Compound; Space group; Case; Functional; Remark; Result
Ir interstitial in a-La2Si2O7; -; charge state q = +1, lowest-energy site per supercell, averaged over supercells; r²SCAN; a learned potential made the glass; "Bader charge on the Ir atom 0.47 e; total spin moment of the cell 0.0 μB"
clean Ir(111) surface; -; "surface Ir atom (bonded to 9 Ir, and to O of the adsorbate; 0.1 Å above the adsorbate-free surface's top heavy atom; one of 5 alike) beside the adsorbed product of the step RuO4 → RuO3* + O*, adsorbed at a surface density of 0.98 × 10¹⁴ per cm²"; r2SCAN on r2SCAN+rVV10 geometries; the product may have lower forms; "net Bader charge of the iridium atom in the ground state 0.19 e; atoms-in-molecules (AIM) charge on Ir with the core vacancy present and its charge counted 0.03 e; difference between the highest and lowest initial-state Ir 4f7/2 shifts of like atoms 0.27 eV"
Ir interstitial in a-Nb2O5; -; charge state q = -1, lowest-energy site per supercell, averaged over supercells; r²SCAN; a learned potential made the glass; "Bader charge on the Ir atom 0.04 e; total spin moment of the cell 0.0 μB"
Ir interstitial in a-ZnSnO3; -; charge state q = -1, lowest-energy site per supercell, averaged over supercells; r²SCAN; "a learned potential made the glass; charge or spin leaves the guest in some cells"; "Bader charge on the Ir atom 0.41 e; total spin moment of the cell 0.0 μB"
HfB2; #191; Ir_Hf; r²SCAN; -; "Bader charge on Ir -0.45 e; local magnetic moment on Ir 0 μB; defect relaxation volume 0.7 Å3; closest Ir-B contact 2.23 Å"
CoSi2; #225; vacancy-mediated Ir diffusion, substitutional on the Co site, paired with V_Co; r²SCAN; -; "Bader charge on Ir at the saddle point -2.44 e; m_Ir at the TS 0 μB; relaxation volume ΔV_rel at the transition state 10.6 Å3; shortest Ir-Si interatomic distance at the saddle point 2.38 Å; shortest Ir-Co interatomic distance at the saddle point 2.75 Å"
Ir interstitial in a-Na2Si2O5; -; charge state q = -1, lowest-energy site per supercell, averaged over supercells; r²SCAN; a learned potential made the glass; "Bader charge on the Ir atom -0.72 e; total spin moment of the cell 0.0 μB"